Simulation summary

crystal  space group  system  functional  remark  result
magnesia  Fm-3m  N interstitial (N_i), charge state -1  HSE06  -  distance from N to Mg (the 4th nearest Mg) 2.20 Å; stretching force constant between N and Mg (the 4th nearest Mg) 0.9 eV/Å²
gas-phase reaction GeF4(OH2) → GeF4 + H2O  -  -  PBE0-D3(BJ)  -  Ge-O distance to the leaving ligand in the reactant 2.259 Å; total Wiberg-Mayer bond order to the leaving ligand 0.23; relaxed force constant of the bond that breaks 27 N/m; Bader charge on the leaving ligand in the reactant 0.08 e; electronic dissociation energy to unrelaxed fragments 69 kJ/mol
(110)-oriented silicon with hydrogen surface termination outside the reaction site  -  band of the bend of SiH bonded to Ge and two Si (2 modes per cell) at the reacting site before the step GeH3* → GeH* + H2(g) (at two bonded surface atoms (Ge-GeH3 and Ge-H)), cell covering 1.3 square nanometres  rev-vdW-DF2  -  harmonic wavenumber (intensity-weighted mean) 606 cm-1
body-centered cubic tungsten  -  Ru–vacancy pair (RuW–VW), lowest-energy structure on the migration pathway  r2SCAN  the same calculation in PBEsol missed its lab check  lowest principal value of the elastic dipole (positive if it expands the crystal) -15.6 eV; middle principal value of the elastic dipole (positive if it expands the crystal) -15.0 eV; highest principal value of the elastic dipole (positive if it expands the crystal) -15.0 eV
the reaction CH2ICHO* + O* → CH2ICO* + OH* on Ru(0001)  -  -  harmonic transition-state theory on rev-vdW-DF2  this method missed its lab check on barriers; only an estimate, as no saddle converged; a reactant or product has no intact minimum  log10 of the forward rate constant in s⁻¹ (200 °C, per site at unit coverages) 4.6; log10 of the forward rate constant in s⁻¹ (300 °C, per site at unit coverages) 6.3; log10 of the forward rate constant in s⁻¹ (400 °C, per site at unit coverages) 7.4
dissociation of aqueous [Bi(OH)(H2O)5]²⁺ into [Bi(OH)2(H2O)4]⁺ and H⁺  -  -  DLPNO-CCSD(T)/CBS//B3LYP-D4 plus ωB97M-V/SMD solvation with no outer waters and a literature proton hydration energy  the same calculation in ωB97M-V/SMD missed its lab check; the method's mean absolute error on like measurements is 4.4 log units  pKa at 25 °C 1.3
wurtzite zinc(II) oxide  P63mc  oxygen–zinc divacancy (VO–VZn), charge +2, spin 1, about Cs symmetry, nucleus: Zn with 4 O at 1.94 to 2.01 Å, 2.01 Å from the atom with the most spin, mean of 2 alike, the higher in isotropic coupling's size of 2 such  DD-PBE0 on HSE06 geometries  the isotropic part lacks core polarization  isotropic ⁶⁷Zn hyperfine coupling a -9.85 MHz; axial ⁶⁷Zn hyperfine coupling b (A∥ = a + 2b) 1.26 MHz
Pca2_1 HfO2 (101) slab in vacuum (8 cation layers)  -  polar axis along c, 1 × (O → 2 Cl) per face per 36 Å² cell, face polarity as cut  r²SCAN+rVV10  not checked against measurements; the film left that phase as it relaxed, and what it became depends on the search  mean bond length of Cl bound to 1 cation (at the polarization's positive face) 2.36 Å; mean Bader charge of Cl bound to 1 cation (at the polarization's positive face) -0.64 e; mean bond length of Cl bound to 2 cations (at the polarization's positive face) 2.68 Å; mean Bader charge of Cl bound to 2 cations (at the polarization's positive face) -0.69 e; mean bond length of O bound to 3 cations (at the polarization's positive face) 2.08 Å; mean Bader charge of O bound to 3 cations (at the polarization's positive face) -1.29 e
interstitial O near the interface of SiO2 on Si3N4  -  5.5 Å into the amorphous SiO2 from interface 1, bonded to 2 Si at charge 0, bonded to 2 Si at charge -2  HISS  one site in one model; a metastable level in HSE06; not converged with the cell's size; its depth differs with its charge; the same calculation in HSE06 missed its lab check  transition level above valence band of amorphous Si3N4 (-1/-2) 2.30 eV
interstitial O at the coincidence interface of tetragonal MoSi2(110) with Ti(0001)  -  one solute atom per 0.71 nm², matched at 4:9 surface cells, rotated by 0.1°, Ti strained by 2.8% and 2.5%  PBEsol  the same calculation in r2SCAN missed its lab check; an idealized interface, with no sites tried inside the Ti; the conductor would break within itself first  Rice-Wang change in the work of separation per solute atom (negative if embrittling) (solute on the Ti fracture surface) -1.47 eV
bare NiAl (110) substrate  -  surface Ni atom (bonded to 6 Al and 3 Ni, and to N of the adsorbate; level with the adsorbate-free surface's top heavy atom) beside intact adsorbed benzotriazole, areal coverage of 1.08 per square nanometer  PBEsol ΔSCF on r²SCAN+rVV10 geometries  its lab check passed, but had no case like this  core-level Ni 2p3/2 binding energy (from the Fermi level, calibrated to one measured line) 852.84 eV; core-level Ni 2p3/2 binding-energy shift (relative to the substrate's own line) -0.03 eV
amorphous Ga2O3  -  Ga atom (bonded to 5 O; to 4 O without the defect; 3.79 Å from the defect) at interstitial H (charge -1; as a hydroxyl; nearest metals Ga at 2.4 Å, Ga at 2.6 Å, Ga at 2.7 Å, Ga at 2.8 Å and Ga at 2.9 Å)  r2SCAN  not checked against measurements; a learned potential made the glass; metals trap two of the electrons, and in HSE06 such forms are almost never as stable as charge +1; includes a lasting rearrangement of the glass; without the cell's charged background, about 0.2 eV higher per unit of positive charge; with the core hole its sign may differ  initial-state Ga 1s binding-energy shift (relative to its element's mean in the defect-free film) -0.19 eV; initial-state Ga 1s binding-energy shift (relative to the same atom without the defect) -0.03 eV